First-principles data

* PbSe2 (I4/mcm): r2SCAN+rVV10 formation energy from the elements -0.42 eV per atom
* YScTe4 (C2/c): DFT-r2SCAN formation energy from the elements -1.25 eV per atom